Computed values

formula	space group	system	functional	remark	result
boron nitride (BN)	F-43m, cubic	P in an interstitial position (P_i), charge +3	DFT-PBEsol	from a small supercell, whose images affect the defect strongly	P self-force constant along the softest principal axis 40.6 eV/Å²; intermediate principal on-site spring constant k_mid of phosphorus 51.2 eV/Å²; P self-force constant along the stiffest principal axis 51.2 eV/Å²
indium gallium zinc oxide (ZnInGaO4)	R3m, rhombohedral	P substitutional on In (P_In), ordered model, charge +2	DFT (r2SCAN)	-	P self-force constant along the softest principal axis 21.4 eV/Å²; intermediate principal on-site spring constant k_mid of phosphorus 25.0 eV/Å²; P self-force constant along the stiffest principal axis 25.0 eV/Å²
AlSb	F-43m	P on Sb's site, neutral	DFT-PBEsol	-	isotropic on-site force constant of P 9.1 eV/Å²
c-boron arsenide	-	P substitutional on B (P_B), charge +1, 1 unpaired electron	DFT (r2SCAN)	rough, as its electronic state depends on the k-points	P self-force constant along the softest principal axis 13.9 eV/Å²; intermediate principal on-site spring constant k_mid of phosphorus 13.9 eV/Å²; P self-force constant along the stiffest principal axis 15.0 eV/Å²
indium phosphide (InP)	-	-	hybrid DFT (HSE06)	-	isotropic on-site force constant of P 10.9 eV/Å²
monoclinic HfO2	P21/c	P on O's site, threefold O site, charge +5, P relaxed off the site, like an interstitial beside a vacancy	DFT (r2SCAN)	-	P self-force constant along the softest principal axis 35.7 eV/Å²; intermediate principal on-site spring constant k_mid of phosphorus 39.5 eV/Å²; P self-force constant along the stiffest principal axis 48.6 eV/Å²
alpha-Al2O3	R-3c	P on O's site, charge +5, P relaxed off the site, like an interstitial beside a vacancy	DFT-PBEsol	-	P self-force constant along the softest principal axis 5.5 eV/Å²; intermediate principal on-site spring constant k_mid of phosphorus 35.8 eV/Å²; P self-force constant along the stiffest principal axis 47.2 eV/Å²
beta-silicon nitride	-	P substitutional on Si (P_Si), charge +1	hybrid DFT (HSE06)	-	P self-force constant along the softest principal axis 43.3 eV/Å²; intermediate principal on-site spring constant k_mid of phosphorus 47.1 eV/Å²; P self-force constant along the stiffest principal axis 48.7 eV/Å²